Calculated properties

RPA@r²SCAN predicts that hexagonal close-packed Ba (initial space group Cmcm) (remark: doubtful: it includes the strain energy of another functional's geometry) has an energy relative to the bcc structure of 14.92 meV/atom.